ZnAuAgCl₄ in I4̄ by PET-OMAD-S (machine-learned potential) (remark: doubtful: the cell and its end members may not have kept one structure) → formation energy referenced to the I4̄ phases of Ag₂ZnCl₄ and Au₂ZnCl₄ -0.443 meV per atom